Computed values

SnSiN<sub>2</sub>O (Cc, #9)
functional: DFT (PBEsol)
remark: without LO-TO splitting
highest Γ-point phonon frequency: 948 cm⁻¹

ZnSiN2 (P3m1), -0.75% biaxial strain in the (0001) plane
functional: GW (G0W0 from PBE)
calculated E<sub>g</sub>^dir: 2.043 eV

tetragonal PbTiO3 (P4mm), +1% biaxial strain in the (001) plane, other dimensions held
functional: PET-MAD-S 1.6 (machine-learned potential)
remark: doubtful: it relaxed to a cell whose proportions differ from the given one's by over 8%
strain energy: 2.442 meV atom⁻¹
mean in-plane stress (negative in compression): 2.918 GPa

HfN (P-6m2, #187)
functional: DFT (PBEsol)
isotropic aggregate V<sub>P</sub>: 5.750 km/s
transverse acoustic velocity v<sub>T</sub> in polycrystalline form: 3.284 km/s
Debye temperature (elastic): 478.2 K
observed: HfN (NaCl type, Fm-3m): Debye temperature 291 K (298 K, diffraction, X-ray Debye-Waller factors)